## Cs2HfPm2Te6 (space group #12)
r2SCAN+rVV10 results
volume: 41 Å³/atom